formula & system & functional & remark & energy of the molecule beside the bond before it reacts (relative to the free gas and the empty glass) [eV] \\
\hline
hydrogenated amorphous silicon carbonitride (SiCN:H) with 39% H (modelled as Si36N22C28H54) & reaction Si-C + CH3OH → Si-OCH3 + H-C of one molecule with one Si-C bond, at one 1.89 Å bond picked as typical, with the attacked Si bonded to 3 N and 1 C, and the leaving C to 2 H and 2 Si at angles of 107°, 110° and 115° to the bond & r²SCAN on r²SCAN+rVV10 geometries & not checked against measurements; the glass is a bond-switching model & -0.27 \\
porous organosilicate glass (SiCOH) with two methyl groups to three Si (modelled as Si27C18O45H54) & reaction Si-CH3 + H2 → Si-H + CH4 of one molecule with one Si-CH3 bond, at one 1.84 Å bond picked as typical, with the attacked Si bonded to 3 O and 1 C, and the leaving C to 3 H and 1 Si at angles of 111°, 111° and 111° to the bond & rev-vdW-DF2 on r²SCAN+rVV10 geometries & not checked against measurements; the glass is a bond-switching model & -0.08 \\